DFT results

formula  symmetry  method  computed VBM–CBM gap [eV]
InGaSe3  C2/m  hybrid DFT (HSE06)  1.42